{"compound": "second transition structure along the aqueous reaction pathway for water-induced Si–O scission in SiO2 modeled as a Si(OH)2F-OSi(OH)3 cluster", "system": "2 further explicit waters, in pure water, associative path; at this point: H transfer", "method": "B3LYP-D4/C-PCM", "Si-O distance (bond to the leaving group) [Å]": 1.728, "magnitude of the imaginary frequency [cm-1]": 444}
{"compound": "bare β-Si3N4(0001)", "system": "reaction SiH2(NEt2)2 → SiH2(NEt2)* + NEt2* (dissociative adsorption), 1.50 nm² cell", "method": "rev-vdW-DF2//r2SCAN+rVV10", "remark": "r2SCAN+rVV10 missed its lab check on barriers", "activation barrier (from the adsorbed state) [eV]": 2.66, "transition-state energy (relative to the separated reactants) [eV]": -1.04}
{"compound": "Ru(0001), with a quarter layer of O in hcp hollows (2×2)", "system": "band of the bend of CH bonded to two C and two Ru (one mode per cell) at the reacting site after the step RuCp2 → C10H9Ru* + H* (RuCp2 dissociates at a C-H bond of a ring), 1.0 nm² cell", "method": "PBEsol", "remark": "not checked against measurements; the product may have lower forms", "infrared intensity (per cell, field normal to the surface) [km/mol]": 8.1}
{"compound": "amorphous Al2O3 on β-Ga2O3(-201)", "system": "Ga atom (bonded to 5 O at 1.95 to 2.23 Å and 1 Ga at 2.61 Å; 1.9 Å from the defect's centre; 2.1 Å into the β-Ga2O3 from the interface) at an O vacancy (charge 0; 0.8 Å into the β-Ga2O3 from the interface) in a stack", "method": "r2SCAN ΔSCF on HSE06 geometries", "remark": "atoms' shifts narrowly missed their lab check; one small model of the interface; the glass has partly ordered", "core-level Ga 2p binding-energy shift (relative to the mean line inside the β-Ga2O3 without the defect) [eV]": -0.31}
{"compound": "a Si dangling bond (backed by three O) with added F near the interface of SiO2 on Si0.75Ge0.25(001) strained to Si", "system": "3.6 Å into the amorphous SiO2 from interface 2", "method": "HSE06", "remark": "one site in one model; shallow levels aren't counted; a lower structure may be missing", "stable charge across the gap of Si0.75Ge0.25 [e]": 0.00}
{"compound": "w-aluminum nitride", "system": "Zn_i defect, charge +2", "method": "PBEsol (partly with r2SCAN force constants) + T-matrix", "remark": "not checked against measurements; the defect's scattering is probably a little low; a charged defect's resonance can depend on the cell's size", "lowest resonant phonon-scattering frequency (sharp or broad, from the scattering phase shifts) [THz]": 2.8}
{"compound": "thallium-doped InSb (F-43m) with a dopant concentration of 4.5×10²⁰ atoms/cm³ (3.12% of the indium replaced)", "system": "periodic array of neutral dopants, at the undoped r2SCAN+rVV10 lattice, no spin-orbit coupling", "method": "HSE06 on r2SCAN geometries", "remark": "not checked against measurements", "shift of the valence band edge on doping (aligned at the host's cores) [eV]": 0.013, "spectral weight kept by the valence band edge [%]": 100, "share of the valence band edge on Tl [%]": 0.7, "shift of the conduction band edge on doping (aligned at the host's cores) [eV]": -0.043, "spectral weight kept by the conduction band edge [%]": 99, "share of the conduction band edge on Tl [%]": 2.6}
{"compound": "wurtzite gallium(III) nitride", "space_group": "P63mc", "system": "Cd_Ga–Al_Ga, charge 0, spin 1/2, about Cs symmetry, nucleus: Al with 4 N at 1.85 to 1.91 Å, part of the defect, 3.38 Å from the atom with the most spin", "method": "HSE06", "remark": "the isotropic part lacks core polarization", "principal ²⁷Al hyperfine value (smallest in size) [MHz]": -1.71, "principal ²⁷Al hyperfine value (middle in size) [MHz]": -2.13, "principal ²⁷Al hyperfine value (largest in size) [MHz]": -2.83}
{"compound": "α-quartz silicon dioxide", "space_group": "P3221", "system": "Sn_Si–P_Si, net spin 1 μB at charge 0 and 0 μB at charge -1, in a metastable form at charge -1", "method": "HISS", "remark": "such values missed their lab check", "emission width at 0 K (electron capture at charge 0) [eV]": 0.62, "emission width at 0 K (hole capture at charge -1) [eV]": 0.60}
{"compound": "an extra Ir atom in borosilicate glass with four B to 15 Si", "system": "Fermi level at mid-gap", "method": "HSE06 on r2SCAN geometries", "remark": "not checked against measurements; the glass is a bond-switching model", "most stable charge state [e]": 0.00}
{"compound": "amorphous In-Ga-Zn-O (In:Ga:Zn = 2:3:1)", "system": "Ga atom (with a share of the trapped electrons; neighbours O at 1.89, 1.91 and 2.01 Å; nearest metal Ga at 2.60 Å; 1.58 Å from the defect) at an O vacancy with one H 2.1 Å away (charge -1; as H on metal; the missing O was bonded to 1 In and 2 Ga; the metals nearest to the vacant site are Ga at 1.6 Å, Ga at 1.6 Å, In at 2.3 Å, Ga at 3.5 Å and Ga at 3.8 Å)", "method": "r²SCAN", "remark": "a learned potential made the glass; metals trap two of the electrons, and in HSE06 such forms are almost never as stable as charge +1", "gain of s electrons in the atom's sphere (relative to the same atom without the defect)": 0.10}
{"compound": "clean Si(100)-p(2×2) buckled-dimer surface after addition of 5.1 H atoms per nm²", "system": "recoil ejection of H from the surface, kick along the outward normal to the H atom, which has 1 H-Si bond to the surface and is outermost, 1.18 nm² cell at 0 K", "method": "r²SCAN", "remark": "this method missed its lab check on differences between elements' cohesive energies", "frozen-atom removal energy (to take neutral H far away with every atom frozen) [eV]": 3.51}
{"compound": "KNbO3 with the perovskite structure", "system": "(110) film at -2% biaxial strain, space group Amm2, pseudocubic axes a ≤ b, single domain at 0 K and fixed strain", "method": "PBEsol", "remark": "the same calculation in r2SCAN+rVV10 missed its lab check; the cell is polar, so this may be a frozen ferroelectric's response", "lowest principal static permittivity": 28.7, "middle principal static permittivity": 35.8, "highest principal static permittivity": 175}
{"compound": "Al(C2H5)2F* → Al(C2H5)F* + C2H5* on Al-terminated Ni2Al3(10-11)", "method": "optB88-vdW//rev-vdW-DF2", "remark": "the same calculation in rev-vdW-DF2 missed its lab check", "activation barrier from the adsorbed reactant [eV]": 0.36, "energy of the transition state relative to the gas-phase reactant [eV]": -1.66}
{"compound": "the reaction Ir(cod)Cp(g) + 67/2 N2O(g) → Ir(s) + 12 CO2(g) + CO(g) + 67/2 N2(g) + 17/2 H2O(g)", "system": "cod: 1,5-cyclooctadiene", "method": "ωB97M-V with measured sublimation enthalpies", "remark": "this method missed its lab check", "reaction enthalpy at 298 K [eV]": -103.12}
{"compound": "amorphous In-Ga mixed oxide with a molar In-to-Ga ratio of 2:1", "system": "O atom (bonded to 4 In; 2.76 Å from the defect) at an O vacancy (charge 0; the missing O was bonded to 4 In; nearest metals In at 1.7 Å, In at 1.9 Å, In at 2.3 Å, In at 2.4 Å and Ga at 3.5 Å)", "method": "r²SCAN", "remark": "not checked against measurements; a learned potential made the glass; it may ionize in a larger cell; with the core hole its sign may differ", "initial-state O 1s binding-energy shift (relative to its element's mean in the defect-free film) [eV]": -0.12, "initial-state O 1s binding-energy shift (relative to the same atom without the defect) [eV]": 0.09}
{"compound": "SiH3SiH2 on the Si-terminated (110) surface of Mo3Si precovered with 4.4 Cl/nm²", "system": "1.35 nm² cell", "method": "rev-vdW-DF2", "remark": "this method missed its lab check on clean surfaces; the layer rearranges into a higher form than its reference, and a lower one may exist; an adsorbate has partly split; an adsorbed state may be short-lived", "formation energy (against SiH4(g) and H2(g)) [eV]": -2.01, "change in adsorption energy from the clean surface (positive if weaker) [eV]": -0.07}
{"compound": "MoP", "space_group": "P-6m2", "system": "interstitial Re", "method": "RPBE on r2SCAN geometries", "remark": "not checked against measurements", "solution energy (against bulk Re) [eV]": 7.15}
{"compound": "hafnium orthosilicate", "space_group": "I41/amd", "system": "V_O–Al_Si, charge 0, Cs symmetry, atom: the defect's Al, with 3 O as neighbours", "method": "r²SCAN", "single-atom (Einstein) wavenumber (stiffest axis, with all other atoms held) [cm-1]": 637, "single-atom (Einstein) wavenumber (middle axis, with all other atoms held) [cm-1]": 508, "single-atom (Einstein) wavenumber (softest axis, with all other atoms held) [cm-1]": 343}
{"compound": "beta-gallia", "system": "Zn_Ga–Fe_Ga, in its lowest form at each charge", "method": "DD-r2SCAN", "remark": "the spin is unsure; the supercell may bias an open shell's anisotropy; not checked against measurements", "lowest principal value of the elastic dipole (positive if it expands the crystal) (charge +1, Fermi level at the valence band top) [eV]": -2.1, "middle principal value of the elastic dipole (positive if it expands the crystal) (charge +1, Fermi level at the valence band top) [eV]": -1.4, "highest principal value of the elastic dipole (positive if it expands the crystal) (charge +1, Fermi level at the valence band top) [eV]": 2.2}
{"compound": "SiHF/CoSi2(110) with mixed Co/Si termination", "method": "rev-vdW-DF2", "net Bader charge on the adsorbate [e]": 0.12, "work function change on adsorption (one adsorbate per 1.21 nm²) [eV]": 0.16, "highest harmonic wavenumber of the adsorbate [cm-1]": 2145}
{"compound": "ordered Hf0.5Zr0.5O2", "space_group": "Pc", "system": "H_i–C_O, on the O site with 1 Hf + 2 Zr neighbours at a mean 2.11 Å, net spin 0 μB at charge +3 and 1 μB at charge +2, in a metastable form at charge +2", "method": "HISS", "remark": "it has rearranged away from the named sites; one charge is never the lowest (negative U); this method missed its lab check", "transition level above valence band (+3/+2) [eV]": 3.69, "transition level below conduction band (+3/+2) [eV]": 2.81}
{"compound": "zirconium in place of an titanium atom in amorphous Ru50Ti50", "system": "mean over sites", "method": "RPBE on r2SCAN geometries", "remark": "not checked against measurements; a learned potential made the glass; some hops don't start from their lowest state; only 1 site gave a value; sites were chosen for an easy hop of the host's atom", "binding energy to a neighbouring Ti vacancy (positive if they attract) [eV]": 0.00, "barrier to hop into a neighbouring Ti vacancy [eV]": 0.32}
{"compound": "bare monoclinic-phase HfO2 (-111) substrate", "system": "C atom (in C2H5; bonded to 3 H and C) of the adsorbed product of the step GaEt3 → GaEt2* + Et*, coverage 0.76 per nm²", "method": "r2SCAN+rVV10", "remark": "the product may have lower forms", "shortest bond length C-H [Å]": 1.09, "longest bond length C-H [Å]": 1.11, "bond length C-C [Å]": 1.53, "height above the adsorbate-free surface's top heavy atom [Å]": 1.6}